Simulation summary

At the r2SCAN+rVV10 level, Zr2RbOTe2 in P4/mmm shows a theoretical density of 5.56 g/cm3, a signed distance to the hull of all other phases (positive above) of 39 meV/atom, a crystal binding energy relative to isolated atoms of 5.19 eV atom⁻¹ and a total DOS at the Fermi energy of 0.25 per eV per atom.